Simulation summary

Formula; Space group; System; Functional; EA [eV]
rhombohedral Al5AsN2P2; R3m, no. 160; (11-20) facet, 3.6 Å film; DFT-PBEsol; 3.7